r2SCAN with HSE06 band edges predicts that a Mg substitutional on Sc (MgSc) in rhombohedral Li₂ScIO₆ [R3, #146] (remark: further charges may be stable) has a zero-phonon line (ZPL) for electron capture at q = 0 of 3.31 eV, a Franck–Condon shift for electron capture at charge 0 of 1.33 eV, an avg. phonon energy (e⁻ capture at q = 0) of 65 meV, a lower bound on the HR factor for electron capture at charge 0 of 20.5, a classical activation energy for non-radiative electron capture by a centre of charge 0 of 0.74 eV and a PL peak position for radiative electron capture by the 0 charge state of 1.98 eV.

HSE06 predicts that interstitial Zn (Znᵢ) in molybdenite (MoS₂) [P6₃/mmc, #194] (remark: further charges may be stable) has a zero-phonon line (ZPL) for electron capture at q = +2 of 0.85 eV, a Franck–Condon shift for electron capture at charge +2 of 0.03 eV, a PL peak position for radiative electron capture by the +2 charge state of 0.82 eV and a PL band width W(300 K) for electron capture by the +2 state of 0.09 eV.